Task: estimate the DFT (r2SCAN) result for KSnGeH [#156].
Answer: calculated Kane energy parameter of the lowest vertical band-to-band transition 11.56 eV and calculated absorption onset offset E_onset − E_g 0.04 eV

Q: What does hybrid DFT (HSE06) give for Cs2B4O7 [#2]?
A: The calculated min. direct gap is 6.09 eV.